Formula & Space group & System & Functional & Remark & Result \\
\hline
5-layer stack of H-MoTe2 in AbA BcB AbA BcB AbA stacking & - & sites labeled bottom to top, uppercase for anions and lowercase for cations & rev-vdW-DF2 & not checked against measurements & lattice parameter fixed to that of the isolated monolayer 3.523 Å; interlayer adhesion energy per interface 22.83 meV/Å^2; electrostatic potential difference (vacuum above minus vacuum below) 0.0 mV; perpendicular 2D polarization P$_⊥$ (positive from bottom to top) 0.000 pC/m \\
tetragonal MoSi$_2$ & I4/mmm & Ti interstitial & PBEsol on r2SCAN geometries & not checked against measurements; may not be converged with the cell's size & heat of solution of Ti from bulk titanium 5.78 eV \\
gas-phase ligand exchange Cu(iPr-amd) + Al(CH3)3 → Cu(CH3) + Al(iPr-amd)(CH3)2 & - & iPr-amd: N,N'-diisopropylacetamidinate & ωB97X-D3(BJ) & - & distance between the newly bonded Cu and C atoms in the first product 1.91 Å; Cu–C Mayer bond order in the first product (new bond) 1.11; net atomic charge of Cu in the first product by Hirshfeld partitioning 0.27 e; r(Al–N) for the bond formed in the second product 1.94 Å; MBO(Al–N) for the new bond in the second product 1.30; Hirshfeld charge at the Al center of the second product 0.47 e \\
neutral loss of OH on electron ionization of gaseous Sn(OH)$_2$ (products: Sn(OH)⁺ + OH + 2 e⁻) & - & - & CCSD(T)//ωB97X-D3(BJ) & not checked against measurements & thermodynamic energy threshold E$_{thr}$ at 0 K 10.86 eV \\
Si2N2O & Cmc21 & vacancy of Si next to interstitial H, in its lowest form at each charge & HSE & the supercell may bias an open shell's anisotropy; not checked against measurements & ΔE^f (q = -2, E$_F$ = E$_v$, hydrostatic, ΔV/V$_0$ = -1.5%) 95 meV; ΔE^f (q = -2, E$_F$ = E$_v$, hydrostatic, ΔV/V$_0$ = +1.5%) -100 meV; ΔE$_{form}$ (-2% biaxial strain, (001) plane, q = -2, E$_F$ at VBM) 152 meV; ΔE$_{form}$ (+2% biaxial strain, (001) plane, q = -2, E$_F$ at VBM) -249 meV; formation energy change ΔE$_{form}$ at the VBM for defect charge -2 (uniaxial stress ∥ [100], -1% strain) 65 meV; formation energy change ΔE$_{form}$ at the VBM for defect charge -2 (uniaxial stress ∥ [100], +1% strain) -84 meV \\
3C-SiC:As (F-43m, [As] = 1.8×10²¹ cm⁻³, 3.7% of Si sites) & - & regularly spaced neutral dopants, constrained to the pristine r2SCAN cell, no SO coupling & r²SCAN & not checked against measurements & number of conduction electrons per impurity atom 1 \\
non-crystalline InGaZnO$_4$ & - & Zn atom (neighbours O at 1.91, 1.98 and 2.01 Å; H at 1.74 Å; nearest metal Ga at 2.91 Å; 1.74 Å from the defect) at an O vacancy holding two H (charge +2; as one H on metal and a hydroxyl; the missing O was bonded to 2 In, 1 Ga and 1 Zn; nearest metals In at 2.0 Å, Zn at 2.1 Å, Ga at 2.3 Å, In at 2.8 Å and Zn at 3.2 Å) & r²SCAN & not checked against measurements; a learned potential made the glass; without the cell's charged background, about 0.2 eV higher per unit of positive charge; with the core hole its sign may differ & Zn 1s binding energy shift without final-state effects, relative to the Zn average in the defect-free film 0.89 eV; initial-state ΔBE(Zn 1s) vs. the same atom without the defect 0.80 eV \\
alpha-quartz SiO$_2$ & - & C on the O site adjacent to S on the O site, charge +1, C1 symmetry, local vibrational mode: the only one, in a phonon gap & r²SCAN & its lab check passed, but had no case like this & harmonic vibrational frequency shift on substituting ¹³C for the defect's ¹²C -29.4 cm^-1 \\
an isolated pair of neutral As and Pb atoms & - & lowest electronic state found, relative to the separate atoms & scalar-relativistic r2SCAN & not checked against measurements & interatomic potential at 0.35 Å 9313.8 eV; interatomic potential at 0.4 Å 6435.3 eV; interatomic potential at 0.45 Å 4549.2 eV; interatomic potential at 0.5 Å 3244.3 eV; interatomic potential at 0.6 Å 1730.8 eV; interatomic potential at 0.7 Å 999.0 eV \\
solid-state HgCl$_2$ & - & molecular solid, space group: Pnma, formula units per primitive cell: 4 & PBE0-D4//rev-vdW-DF2 & the same calculation in rev-vdW-DF2 missed its lab check on differences between like compounds; melting and decomposition are ignored & decadic logarithm of the saturation pressure p$_{sat}$ in Pa at 25 °C -1.1; decadic logarithm of the saturation pressure p$_{sat}$ in Pa at 50 °C 0.0; decadic logarithm of the saturation pressure p$_{sat}$ in Pa at 100 °C 1.7; decadic logarithm of the saturation pressure p$_{sat}$ in Pa at 150 °C 3.0; temperature for a sublimation pressure of 1 Torr 388 K \\
the reaction MoHO2I* → MoO2I* + H* on Mo(110) & - & - & rev-vdW-DF2 & - & length of the breaking Mo-H bond in the transition state 2.77 Å; magnitude of the TS imaginary frequency with the slab atoms held fixed 264 cm^-1; net QTAIM charge on the adsorbate in the transition state -2.23 e; ZPE correction to the forward barrier -0.04 eV \\
baddeleyite-type HfO$_2$ & - & Mg on the Hf site adjacent to a Cu interstitial, global-minimum configuration found for each charge state & DD-r2SCAN & the supercell may bias an open shell's anisotropy; not checked against measurements & minimum principal component of the elastic dipole tensor for q = 0 (positive = expansive) -0.1 eV; P$_2$ (q = 0), elastic dipole tensor eigenvalue with P$_1$ ≤ P$_2$ ≤ P$_3$ (positive for expansion) 4.2 eV; maximum eigenvalue of the elastic dipole tensor P$_{ij}$ for q = 0 (positive = expansive) 10.1 eV \\